GeSi8Sn3 (P3m1), substitutional carbon impurity at the silicon site (CSi) (site 6 of 8), 1/24 substitution by HISS => calculated largest gap near E_F 0.290 eV, calculated energy separation between the highest filled and lowest empty states 0.290 eV
Cd2S2Se3Zn3 (Imm2), substitutional antimony impurity at the zinc site (SbZn) (next to 2 S and 2 Se), 1/9 substitution by M06-2X (remark: doubtful) => calculated largest gap near E_F 2.411 eV
Ca2MnSe3 (Cmcm), substitutional gallium impurity at the manganese site (GaMn), 1/6 substitution by r2SCAN0 (remark: doubtful) => calculated largest gap near E_F 1.758 eV
F6MgTl2Zn (Fm-3m), substitutional gold impurity at the zinc site (AuZn), 1/4 substitution by DFT (PBEsol) => calculated largest gap near E_F 2.562 eV, calculated energy separation between the highest filled and lowest empty states 0.000 eV
Cd6S4SeTe (P1) by hybrid DFT (HSE06) => calculated largest gap near E_F 1.261 eV, calculated energy separation between the highest filled and lowest empty states 1.261 eV
CrGaSe3 (Cc) by hybrid DFT (HSE06) => calculated largest gap near E_F 1.139 eV, calculated energy separation between the highest filled and lowest empty states 1.139 eV, largest local spin magnetic moment μ_spin 3.151 Bohr magnetons
HfLa2O6Sr (R3), substitutional nitrogen impurity at the oxygen site (NO) (next to 1 Hf, 2 La and 1 Sr), 1/18 substitution by hybrid DFT (HSE06) => calculated largest gap near E_F 2.463 eV, calculated energy separation between the highest filled and lowest empty states 2.335 eV, total magnetization of the cell 1 Bohr magnetons, largest local spin magnetic moment μ_spin 0.736 Bohr magnetons
MnO6RaTe (P312), neutral xenon at an interstitial site (Xe(i)), 27 atoms/cell by hybrid DFT (HSE06) => calculated largest gap near E_F 2.297 eV, calculated energy separation between the highest filled and lowest empty states 2.297 eV, total magnetization of the cell 9 Bohr magnetons, largest local spin magnetic moment μ_spin 2.949 Bohr magnetons